- Sr3IrCrO6 (space group R-3c): r²SCAN largest atomic spin magnetic moment 2.910 μB
- Cr2I2ClBr3, two-dimensional structure, biaxially strained in plane by -0.5%: r²SCAN largest atomic spin magnetic moment 3.087 μB, strain energy per atom 0.392 meV per atom, avg. in-plane σ2D (tension > 0) -0.221 N/m
- GdZnTl (space group P6_3/mmc): r2SCAN+D3(BJ)-ATM largest atomic spin magnetic moment 7.269 μB
- NaFeO2 (space group C2/m): AM05 largest atomic spin magnetic moment 3.781 μB [observed: NaFeO2 (β, Pna21): ordered moment 4.2 μB (for Fe, 290 K)]
- α′-NaV2O5: GGA-PBEsol largest atomic spin magnetic moment 0.357 μB
- LiFeMnO4 (space group Imma): r²SCAN largest atomic spin magnetic moment 4.110 μB
- CoPbH3 (space group Cmcm): DFT-LDA (remark: doubtful) largest atomic spin magnetic moment 0.000 μB
- Li2Cr3TeO8 (space group R-3m), ε_biax = +2.25% in the (10-10) plane: GGA-PBEsol largest atomic spin magnetic moment 2.675 μB, strain energy per atom 7.740 meV per atom, average in-plane stress (σxx + σyy)/2 (tensile > 0) 5.246 GPa
- Bi2CrNiO6 (space group C2/c): r²SCAN largest atomic spin magnetic moment 2.290 μB
- H12CuSnN2O6 (space group P-1), +3% biaxial strain in the (100) plane: MS2 largest atomic spin magnetic moment 0.684 μB
- K2BaCo2F8 (space group R-3m): r²SCAN largest atomic spin magnetic moment 2.700 μB
- WVSTe3 (space group P3m1): GGA-PBE largest atomic spin magnetic moment 1.266 μB
- NiB2O4F (space group P3_2): r²SCAN largest atomic spin magnetic moment 1.610 μB
- HfVSe4 (space group Cmmm), +2% axial strain in the [100] direction: HSE (remark: doubtful: the run may have ended in a false, metastable or unconverged electronic or spin state) largest atomic spin magnetic moment 1.757 μB
- Mn2TiO5 (space group Cmcm): r²SCAN largest atomic spin magnetic moment 3.780 μB
- Ba2Mn2Sb3Bi (space group I4mm), ε_biax = +1.5% in the (001) plane: GGA-PBE largest atomic spin magnetic moment 3.846 μB, strain energy per atom 2.976 meV per atom, average in-plane stress (σxx + σyy)/2 (tensile > 0) 1.022 GPa